We ran DFT-r2SCAN on KNaSe3 (potassium sodium selenide) in Cmc21 (remark: the crystal is unstable) and found that its energy to give off solid Se is -0.12 eV per Se atom.